Simulation summary

lithium bismuth copper oxide LiBiCu2O4 [P4/nmm, tetragonal]
functional: r²SCAN+U
Bi quadrupolar coupling magnitude: 513 MHz
position of the highest-frequency peak in the bismuth NQR spectrum: 85.4 MHz
Vzz(Cu): -4.91 ×10²¹ V/m²
Cu-site field-gradient asymmetry parameter: 0.33
Cu quadrupolar coupling magnitude: 26.1 MHz
position of the highest-frequency peak in the copper NQR spectrum: 13.3 MHz

lithium indium aluminum fluoride Li2InAlF6 [Imm2, orthorhombic]
functional: r2SCAN
In quadrupolar coupling magnitude: 78.2 MHz
position of the highest-frequency peak in the indium NQR spectrum: 12.0 MHz
Vzz(Al): 0.29 ×10²¹ V/m²
Al-site field-gradient asymmetry parameter: 0.25
Al quadrupolar coupling magnitude: 1.04 MHz
position of the highest-frequency peak in the aluminum NQR spectrum: 0.310 MHz

Ti-V-Au compound TiV2Au [P4_2/mmc, tetragonal]
functional: r2SCAN
V quadrupolar coupling magnitude: 1.25 MHz
position of the highest-frequency peak in the vanadium NQR spectrum: 0.261 MHz

Sr2GeSbTe5 [Cmc2_1, orthorhombic]
functional: r²SCAN+rVV10
Sb quadrupolar coupling magnitude: 95.2 MHz
position of the highest-frequency peak in the antimony NQR spectrum: 28.0 MHz